Computed values

r2SCAN on PBEsol geometries predicts that carbon atoms inserted at random interstitial positions in NiSi (#62) (12.0 defects per 100 lattice sites, starting position selected by DFT screening) (remark: the interstitials may not be on their most stable site; a cell changed shape, which a film might not allow; not fully relaxed) has a change in energy per interstitial (if begun instead on the site that a learned potential chose) of -0.03 eV.